Calculated properties

Formula	Space group	System	Theory	Remark	Result
SnGe3Se3Te	Pm, no. 6	+1.8% shear deformation between [100] and [010]	DFT (LDA)	doubtful: the gap is so narrow that the bands may be inverted	harmonic mean of the directional hole effective masses 0.251 m0
BaSrSb4O12	P2/m, no. 10	ε_biax = -2.25% in the (001) plane, all other strains zero	DFT (PBE)	-	strain-induced change in total energy 16.13 meV atom⁻¹; mean in-plane stress (negative in compression) -7.267 GPa
Hf2Ti3N5	C2/m, no. 12	+1.5% [001] uniaxial strain	PET-OMat-S (machine-learned potential)	-	strain-induced change in total energy 2.348 meV atom⁻¹; axial stress under uniaxial loading (tensile positive) 4.728 GPa
Al8Se5S3	Pm, no. 6	(001) in-plane biaxial strain of +0.8%	PET-OMat-S+D3(BJ) (machine-learned potential)	-	strain-induced change in total energy 1.079 meV atom⁻¹; mean in-plane stress (negative in compression) 0.906 GPa